Crystal & Symmetry & Case & Functional & Remark & Result \\
\hline
Y substituting for Al paired with O substituting for N at the 180° domain wall on (10$\bar{1}$0) in wurtzite AlN & - & {10-10} inversion domain boundary, IDB* structure, charge state q = +1, defect at (0.333, 0.667, 0) and (0.333, 0.667, -0.5) in fractions of the nonpolar parent cell, defect coverage one per 93 Å² & HSE06 on r2SCAN+rVV10 geometries & not checked against measurements; uncorrected for its images' field, which can attract the wall & defect binding energy at the domain wall, where positive values favor binding 0.020 eV; magnitude of ΔE between the domains on either side of the wall 0.371 eV \\
Si & - & In substitutional paired with a Cu interstitial (In$_{Si}$–Cu$_{i}$), charge 0, atom: Cu with 9 Si at 2.41 to 2.85 Å and 1 In at 2.69 Å, part of the defect & HSE06 ΔSCF on r2SCAN geometries & such values missed their lab check, which had only other elements; one k-point can split like atoms by about 0.3 eV & Cu 2p core-level binding energy shift relative to interstitial Cu in charge state +1 -0.52 eV \\
otherwise H-covered 3C-SiC(001)-2×1 & - & band of the C-C stretch of CH bonded to C and Si (one mode per cell) at the reacting site after the step C2H2(g) → C2H2* (at the two atoms of one dimer (bare Si and bare Si)), 1.5 nm² surface cell & r2SCAN+rVV10 & the product may have lower forms & d$_{avg}$ of the bonds involved in the stretching mode 1.360 Å; Cartesian interatomic force constant along the bond 44.8 eV/Å² \\
α-cristobalite SiO$_{2}$(101) with 4.9 single Si-OH groups per nm² & - & reaction O-H* + Si2H6 → O-SiH3* + SiH4 (first ligand exchange), 1.63 nm² supercell & transition-state theory on ωB97M-V//r2SCAN+rVV10 with a CCSD(T) cluster correction & r2SCAN+rVV10 missed its lab check on barriers; a lower path may exist & log10 of the rate coefficient in s⁻¹ for crossing the barrier out of the adsorbed state at 300 °C -5.0; log10 of the rate coefficient in s⁻¹ for crossing the barrier out of the adsorbed state at 400 °C -2.6 \\
monoclinic InGaZnO$_{4}$ & P2/m & Hf-for-In substitution paired with a vacant Zn site (Hf$_{In}$–Va$_{Zn}$), Ga and Zn ordered in rows, charge 0, spin 1/2, on the In site with 6 O at a mean 2.19 Å, about C1 symmetry, nucleus: Ga with 4 O at 1.84 to 1.88 Å, 2.42 Å from the atom with the most spin & r2SCAN on HSE06 geometries & this charge is never the stable one; the isotropic part lacks core polarization; in a test radical the isotropic part was over 25% off the all-electron value & A$_{iso}$(⁶⁹Ga) -55.7 MHz; Ga-69 dipolar hyperfine constant A$_{dip}$ (A∥ = A$_{iso}$ + 2A_dip) 1.00 MHz \\
bare molybdenum(110) & - & reaction Ta(NtBu)(NMe2)3 → Ta(NMe2)3* + NtBu* (Ta(NtBu)(NMe2)3 = (tert-butylimido)tris(dimethylamido)tantalum), surface cell area 1.12 nm² & r2SCAN+rVV10 & this method missed its lab check on barriers; crowded by its periodic images & activation barrier from the adsorbed state 0.81 eV; E$_{TS}$ relative to the separated reactants -3.31 eV \\
HNMe2 adsorbed on bare anatase TiO2(101) & - & molecularly adsorbed at 0.86 per nm² & r2SCAN+rVV10 & - & binding energy to the surface (negative if bound) -1.51 eV \\
non-crystalline Al$_{2}$O$_{3}$ with 7.2 surface OH groups per square nanometer & - & reaction [C6H6N]* + MoOF4 → F* + [C6H6N]MoOF3 at a full inhibitor layer of aniline (bound by aniline + OH* → C6H6N* + H2O; 4.5 per nm²), less one molecule per cell,, surface cell area 1.11 nm² & r2SCAN+rVV10 & not checked against measurements; in the adsorbed product the ligand only bridges to the surface; its electronic state is in doubt; one patch of a glass that a learned potential made; the slab has a lower form & energy change of reaction from isolated reactants to adsorbed products -0.47 eV \\